r²SCAN run on hafnium zirconium carbide (HfZr2C2) (space group C2/c, monoclinic) finished: formation energy from the elements = -0.8 eV per atom
r²SCAN+rVV10 run on praseodymium scandium sulfide (PrScS3) (space group Pnma, orthorhombic) finished: formation energy from the elements = -2.3 eV per atom